[hybrid DFT (HSE06)] HfZrO₄ (Pc, no. 7), defect pair of Hf-site Si and Hf-site W, atomically ordered alloy, global-minimum geometry for each charge state q (remark: the supercell may bias an open shell's anisotropy; it may have changed its form; not checked against measurements): thermodynamic transition level ε(+2/+1) relative to the valence band maximum at a hydrostatic volumetric strain of +1.5% = 3.285 eV, ε(+2/+1) − E_VBM at -2% biaxial (001) strain = 3.275 eV, ε(+2/+1) − E_VBM at +2% biaxial (001) strain = 3.325 eV